Simulation summary

Task: estimate the r²SCAN+D3(BJ) result for tetragonal Fr2RbBiH2F4 (No. 139).
Answer: mean atomic volume 24 Å^3/atom